At the G0W0@r²SCAN, with spin-orbit coupling where it matters, averaged at 300 K, over all directions level, ZnPdO3 (space group R3c) (start: r²SCAN, carriers: electrons) shows a mean electron mass by G0W0 of 1.19 mₑ.
At the G0W0@r²SCAN, with spin-orbit coupling where it matters, averaged at 300 K, over all directions level, KNbS2 (space group P63/mmc, No. 194) shows a mean electron mass by G0W0 of 0.87 mₑ.